## BaB₂VO₆ [R-3], Ge_{B} center, site fraction 1/8
HSE06 results
computed gap between filled and empty levels: 1.436 eV
net spin moment of the cell: 5 μB
largest spin moment on one atom: 1.849 μB

## BaIn₂Ir₄Sn₄ [I-42m], Ga_{Sn} center, site fraction 1/12
r2SCAN results
computed gap between filled and empty levels: 0.000 eV

## Ti₃InN [R-3m], Cd_{Ti} center, site fraction 1/21
HSE06 results
computed gap between filled and empty levels: 0.000 eV

## Sr₃Bi₂ (tristrontium dibismuthide) [R-3], Te_{Bi} center, dopant: Te, 8.33%
PBEsol results
computed gap between filled and empty levels: 0.000 eV